DFT results

When a shorted capacitor of polar (Pca21) ZrO2 (001) between Pd(111) electrodes (8 cation planes thick, fcc Pd strained to fit the film, abrupt single-domain model, polarization counted from cubic fluorite) is calculated with TASK on r2SCAN+rVV10 geometries (remark: not checked against measurements; the electrode is strained by up to 5.9%), the internal electric field along the film normal (positive along the polarization) is 4.0 MV/cm.

When the reaction Si2H6* → 2 SiH3* on Ru(10-15) precovered with 2.4 Me-amd per nm² (1.69 nm² cell, Me-amd: N,N'-dimethylacetamidinate) is calculated with harmonic transition-state theory on r2SCAN+rVV10//rev-vdW-DF2 (remark: the same calculation in rev-vdW-DF2 missed its lab check on clean surfaces' barriers; the barrier may be far too high, as the path may not begin at the reactant's lowest pose; any barrier to entering the layer is left out; only an estimate, as no saddle converged), the log10(reaction probability per collision from the gas) at 300 °C, site blocking by the layer ignored is 0.0.

When gaseous SbMe2(OiPr) (name: isopropoxodimethylantimony) is calculated with ωB97M-V//ωB97X-D3(BJ), the contribution of antimony 5p atomic orbitals to the molecular orbital that loses an electron on vertical ionization is 44 %, the contribution of oxygen 2p atomic orbitals to the molecular orbital that loses an electron on vertical ionization is 17 %, the contribution of antimony 5s atomic orbitals to the molecular orbital that loses an electron on vertical ionization is 15 %, the contribution of carbon 2p atomic orbitals to the molecular orbital that loses an electron on vertical ionization is 14 %, the contribution of hydrogen 1s atomic orbitals to the molecular orbital that loses an electron on vertical ionization is 6 % and the rms radius of the hole orbital for vertical ionization is 1.9 Å.

We ran DFT-HSE06 on an O vacancy close to the SiO2/Si0.5Ge0.5(001) interface, with unstrained Si0.5Ge0.5 (at a depth of 0.0 Å in amorphous SiO2 from interface 1, 2-fold coordinated by Si) (remark: one site in one model; shallow levels aren't counted) and found that its lowest-energy charge state over the entire Si0.5Ge0.5 bandgap is 0.00 e.

We ran rev-vdW-DF2 on the band of the Co-S stretch of S bonded to C and three Co (mixed with the motion of the slab's own bonds; the lower in wavenumber of 2 such; one mode per cell) at the reacting site after the step EtSH → SEt* + H* (EtSH dissociates at a bond to H) on bare Co(0001) surface (slab model with a cell area of 0.8 nm²) (remark: the product may have lower forms) and found that its avg. bond length (stretching bonds) is 2.164 Å.

When O-site C next to Si-site P (C(O)–P(Si)) in α-quartz silica in P3_221 (overall spin moment 1 μB when the defect charge is 0, 0 μB when it is -1) is calculated with r2SCAN + one-dimensional multiphonon theory with HSE06 coupling (remark: depends on where the coupling is taken; such values missed their lab check badly, and real capture can be far faster), the direct multiphonon-emission cross section for conduction-band electron capture at 300 K, q = 0 is 5.8e-18 cm².

When MeOH adsorbed on Ge(100)-(2×1), with one SH and one H on each dimer, and every SH on the same side of the row (associative (non-dissociative) adsorption at 0.78 nm⁻²) is calculated with r2SCAN+rVV10, the E_def,surf is 0.04 eV, the adsorbate strain energy (distortion/interaction analysis) is 0.01 eV, the adsorbate-surface interaction energy relative to the deformed fragments is -0.59 eV, the non-local van der Waals contribution to the adsorption energy is -0.17 eV, the change in zero-point vibrational energy on adsorption is 0.04 eV and the highest adsorbate harmonic frequency is 3520 cm⁻¹.

We ran PBEsol on rescaled r2SCAN geometries on a free-standing 0.98 nm diameter [100] nanowire of Rh in Fm-3m (21 atoms per repeat, 300 K, current along the wire) (remark: not checked against measurements; functionals differ widely on its moments) and found that its ballistic electrical conductance for a chemical potential shift of -0.2 eV is 11.6 G₀ and its ballistic electrical conductance for a chemical potential shift of +0.2 eV is 12.4 G₀.

When a C atom (bonded to 3 H and C; one of 2 alike) of intact adsorbed SiH3(NEt2) on hydroxylated monoclinic HfO2(-111), with 2.3 terminal OH and 2.3 bridging OH per nm² (coverage 0.76 per nm²) is calculated with r2SCAN ΔSCF on r2SCAN+rVV10 geometries (remark: not checked against measurements), the core-level C 1s binding-energy shift (relative to C bonded to 3 H and C in gaseous SiH3(NEt2)) is -0.97 eV, the initial-state part of the C 1s shift (relative to C bonded to 3 H and C in gaseous SiH3(NEt2)) is 0.02 eV and the final-state (screening) part of the C 1s shift (relative to C bonded to 3 H and C in gaseous SiH3(NEt2)) is -0.99 eV.

We ran r2SCAN+rVV10//rev-vdW-DF2 on cyclo[C(CH)CHCHCHCH](ads) on HfSi(210) (Si-terminated, axis convention b < c < a) (remark: the same calculation in rev-vdW-DF2 missed its lab check) and found that its formation energy relative to CH4(g) and H2(g) is 6.91 eV.

We ran DFT-r2SCAN on Mg-site Cd (Cd(Mg)) in MgO (magnesium oxide) in Fm-3m (overall spin moment 1 μB when the defect charge is +1, 0 μB when it is 0) (remark: one charge would lose its carrier to a band; such values missed their lab check) and found that its effective phonon energy at charge +1, +1/0 configuration coordinate is 53 meV, its structural relaxation energy of the q = 0 state from the atomic positions of the q = +1 state is 0.70 eV, its Huang–Rhys factor for lattice relaxation after the charge-state change +1 → 0, evaluated in charge state 0 is 8.7, its effective phonon energy at charge 0, +1/0 configuration coordinate is 69 meV and its free-to-bound emission linewidth at 0 K (electron capture in charge state +1) is 0.59 eV.

When the etch step (*Si)2SiBr2 + F2(g) → (*Si)SiBr2F + *SiF (F2 breaking the Si-Si back bond; once the site has reacted with 1 Br2) on (2×1) Si(100) with one bromine atom chemisorbed on each atom of the surface dimers (lateral cell size: 1.18 nm²) is calculated with r2SCAN+rVV10 (remark: includes the strain of a crowded layer; one ligand starts as a bridge to another atom; other bonds change too), the Δμ per cell along the outward normal (final minus initial surface, any gaseous product removed) is -0.02 e Å.

When polar orthorhombic (Pca21) Hf0.5Zr0.5O2 with Al on 12.5% of the cation sites and Mo on 6.25% of the cation sites (mechanically free, single Hf13Zr13Al4Mo2O64 SQS, monodomain, long axis as 1, polarization as 3, sign of P taken from the fluorite reference) is calculated with DFT (LDA) (remark: not checked against measurements), the stiffness coefficient C44 is 65 GPa, the stiffness coefficient C55 is 51 GPa and the stiffness coefficient C66 is 100 GPa.

We ran r2SCAN+rVV10 on rescaled r2SCAN geometries on Br bound to the Ti vacancy in TiSi2 (titanium disilicide) in Cmcm (Br at a site neighboring 8 Si) (remark: not checked against measurements; the lowest interstitial has a host atom off its site, which may take a high barrier to reach) and found that its binding energy E_b between the vacancy and the Br interstitial (zero-point vibrations omitted, positive if binding is favourable) is 3.15 eV and its energy released when the vacancy captures an interstitial Br atom (positive if exothermic, with r²SCAN zero-point correction) is 3.15 eV.

We ran B3LYP-D4/C-PCM on the reaction of H3PO4 with Ga(NH2)2(NH3)–NHGa(NH2)2(NH3) (model compound for GaN) that cleaves the Ga–N linkage in aqueous solution (3 extra explicit H2O, [etchant] = 1 M, incoming ligand coordinates to the metal first) (remark: this method missed its lab check; the metal has fewer neighbors than in many solids, so may react far more easily than its film; the metal may hold too few waters; ωB97M-V's barriers on metals are below measured ones; forms with a further bridge, which can be much lower, were left out) and found that its free energy difference at 25 °C between the two points that fix the ωB97M-V barrier (upper minus lower) is 41.2 kJ/mol.

When the reaction O-SnBr3* + H2O → O-SnBr2(OH)* + HBr (co-reactant's ligand exchange; following O-H* + SnBr4 → O-SnBr3* + HBr; the grafted Sn is bonded to one O and one OH of the surface) on hydroxylated rutile-SnO2(110) carrying 4.7 terminal OH nm⁻² and 4.7 bridging OH nm⁻² (1.29 nm² simulation cell) is calculated with r2SCAN+rVV10 (remark: sensitive to the slab's thickness), the transition-state interatomic distance of the H–Br bond made in the reaction is 1.58 Å, the transition-state interatomic distance of the Sn–O bond made in the reaction is 2.11 Å, the TS bond length of the O–H bond that is cleaved is 1.38 Å, the TS bond length of the Sn–Br bond that is cleaved is 3.51 Å and the lower bound on ν‡ (imaginary mode, absolute value) is 147 cm⁻¹.

When Ti-site Re (Re(Ti)) in rutile titanium dioxide (charge 0, spin 3/2, about D2h symmetry, nucleus: Ti with 6 O at 1.93 to 1.99 Å, 3.57 Å from the atom with the most spin, mean of 4 alike) is calculated with PBEsol on HSE06 geometries, the Voronoi spin population of the atom is 0.051 electrons.

When H at an interstitial site near the interface between (1-100)-oriented 4H-SiC and its SiO2 overlayer (5.6 Å from interface 2 in a-SiO2, bonded to 1 O for q = +1 and to 1 O for q = -1) is calculated with HISS (remark: one site in one model; includes a wider rearrangement of the stack; its rebonding leaves an atom further out short of a bond; involves a charge that breaks a bond of the interface's own; the H stays a proton, with its electrons on the stack's own atoms; not converged with the cell's size; its depth differs with its charge; the same calculation in HSE06 missed its lab check), the defect level (+1/-1) above E_V of 4H-SiC is 1.57 eV.

We ran HISS on interstitial O near the SiO2/Si0.75Ge0.25(001) interface, with the Si0.75Ge0.25 strained to Si (in Si0.75Ge0.25, 1.7 Å from interface 1, bonds to 3 Si in charge state +2, to 2 Si in charge state 0) (remark: one site in one model; its rebonding leaves an atom further out short of a bond; the same calculation in HSE06 missed its lab check) and found that its effective correlation energy U_eff at charge state +1 is -1.58 eV.

We ran r2SCAN+rVV10 on the reaction Sr* + 2 F* + 2 SiI4(g) → Sr vacancy + SrI2(g) + 2 SiFI3(g) at a top Sr atom (originally bonded to 7 F) on SrF2(111) (1.29 nm² cell) (remark: this method missed its lab check on which materials etch) and found that its net reaction energy per atom removed is 4.86 eV.

We ran BEEF-vdW on rev-vdW-DF2 geometries on an ordered monolayer of the phosphonic acid C4H11O3P (R-PO(OH)2 → RPO3H* + ½ H2, R = butyl) on pristine Pt(111) (remark: not checked against measurements; a small difference, which magnifies errors) and found that its energy change per molecule added on taking the packing density from 3.75 to 4.28 per nm² (negative if energy is released) is 0.0 eV.

When wurtzite Al0.75Sc0.25N in which Be replaces 8.33% of the cations and O replaces 8.33% of the anions (zero stress, one Al32Sc12Be4N44O4 SQS supercell, coherent switching path through the planar layered-hexagonal structure) is calculated with r2SCAN+rVV10, the volume per cation site (TS) is 20.92 Å³, the ratio of lattice constants c/a at the transition state is 1.288 and the calculated E_gap (at the transition state) is 2.3 eV.

When the gas-phase ligand exchange Ti(N(CH3)2)2Cl2 + Si2H6 → TiH(N(CH3)2)Cl2 + CH3N(CH3)SiH2SiH3 is calculated with ωB97X-D3(BJ), the ΔS‡ (298 K, 1 bar, singlet path, vs. separated reactants) is -199.3 J/(mol K) and the ΔZPE‡ (singlet, relative to separated reactants) is 10.4 kJ/mol.

When Al-site Au (Au(Al)) in w-aluminum nitride (neutral defect with 2 unpaired electrons, concentration 1 × 10²⁰ cm⁻³, directionally averaged) is calculated with PBEsol (partly with r2SCAN force constants) + T-matrix and Boltzmann transport (remark: the same calculation in r2SCAN missed its lab check; leaves out scattering by the defect's spin or reorientation; rough, as its electronic state depends on the k-points; sensitive to a small gap between the defect's levels), the thermal conductivity (lattice part, 200 K) is 89.2 W/m-K, the thermal conductivity (lattice part, 400 K) is 69.9 W/m-K and the thermal conductivity (lattice part, 600 K) is 54.9 W/m-K.

We ran DFT-HSE06 on Bi on Te's site in zinc-blende CdTe in F-43m (remark: spin-orbit coupling matters here, and is left out; not checked against measurements) and found that its transition level ε(0/+) measured from the VBM is 0.14 eV, its transition level ε(0/+) measured down from the CBM is 1.44 eV, its transition level ε(-/0) measured from the VBM is 0.60 eV and its transition level ε(-/0) measured down from the CBM is 0.98 eV. As measured, CdTe (F-43m) has a defect level above the valence band of 0.3 eV (single crystal, for Bi, acceptor, presumed Bi on Te site) and a defect level above the valence band of 0.3 eV (single crystal, for Bi, acceptor, presumed Te site).

We ran r2SCAN+rVV10 on a C atom (in a molecule with no bond to the surface; bonded to 3 H and N; one of 6 alike) of intact adsorbed ZrCp(NMe2)3 on β-Si3N4 (0001) with surface densities of 6.0 nm⁻² for NH2 and 6.0 nm⁻² for NH (adsorbed at an areal density of 0.67/nm²) and found that its shortest C-H bond distance is 1.09 Å, its max. C-H bond distance is 1.10 Å, its C-N bond distance is 1.45 Å and its z − z(top heavy atom of the adsorbate-free surface) is 2.5 Å.

We ran rev-vdW-DF2 on interstitial O in the subsurface of Al-terminated RuAl(100) (7 O adatoms per cell (9.8 nm⁻²), the most weakly bound one moved to its preferred subsurface site no deeper than 2.15 Å while the rest remain adsorbed) (remark: the layer reconstructs the surface, and other reconstructions may be lower; metastable, as a structure with a displaced host atom lies lower) and found that its height of the oxygen atom over the uppermost atoms of the pristine surface is -0.04 Å, its distance between O and the closest Al atom is 1.84 Å, its distance between O and the closest Ru atom is 2.03 Å, its distance d_O–O to the nearest neighbouring O of the overlayer is 2.44 Å and its QTAIM charge of O is -1.34 e.

When H3O⁺-mediated Zn–S bond hydrolysis in Zn(OH)(H2O)2–SH (ZnS cluster model) in aqueous solution (reactants plus 3 explicit H2O, etchant conc. 1 M, hydrolysis route) is calculated with ωB97M-V/C-PCM//B3LYP-D4 (remark: this method missed its lab check; the change with temperature is unreliable; the metal has fewer neighbors than in many solids, so may react far more easily than its film; the metal may hold too few waters; ωB97M-V's barriers on metals are below measured ones), the per-bond log10 TST rate (rate in s⁻¹) for 1 M etchant at T = 80 °C is 4.4 and the per-bond log10 TST rate (rate in s⁻¹) for 1 M etchant at T = 160 °C is 6.0.

We ran LAK on r2SCAN geometries on an O atom (bonded to 3 In and 1 Zn; 2.53 Å from the defect) at an O vacancy with one H 2.1 Å away (charge -1; as H on metal; the missing O was bonded to 3 In and 1 Zn; the metals nearest to the vacant site are Zn at 1.7 Å, In at 1.7 Å, In at 2.1 Å, In at 2.6 Å and Zn at 3.6 Å) in amorphous InGaZnO_x (In/Ga/Zn molar ratio 2/1/2) (remark: such values missed their lab check; a learned potential made the glass; it may ionize in a larger cell; metals trap two of the electrons, and in HSE06 such forms are almost never as stable as charge +1) and found that its ¹⁷O quadrupole coupling constant (C_Q) is -1.89 MHz.

We ran r2SCAN+rVV10 on an As dangling bond (backed by one As, one Ga and one In) near the interface of Al2O3 on As-terminated In0.5Ga0.5As(001) (1.4 Å into the In0.5Ga0.5As from interface 2, the lower As-terminated (001) face of In0.5Ga0.5As against Al2O3, total charge 0, reaction: among the atoms of As-H + HF, a step that breaks As-H, As-H and Al-F and forms As-F and H-H) (remark: one path at one site in one model; not checked against measurements) and found that its initial-state energy E_IS referenced to the isolated neutral passivated dangling bond and HF(g) is -1.84 eV.

We ran r2SCAN+rVV10 on Ca-substituted m-phase HfO2 (P21/c) with a Ca cation fraction of 6.25% and a compensating O-vacancy fraction of 3.12% (polar-phase (001) in-plane lattice, ε_∥ = 0%, this phase in its lowest-energy epitaxial orientation, single quasirandom Hf30Ca2O62 supercell) (remark: not checked against measurements) and found that its ΔE relative to the polar Pca2_1 film is -16.7 meV per formula unit.

When In_Si near the a-SiO2/a-InGaZnO4 interface (at a depth of 1.4 Å in amorphous SiO2 from interface 1, 4-fold coordinated by O) is calculated with DFT-HSE06 (remark: one site in one model; shallow levels aren't counted), the equilibrium charge state for E_F = E_VBM of a-InGaZnO4 is 1 e and the q at E_F = E_CBM of amorphous InGaZnO4 is -1 e.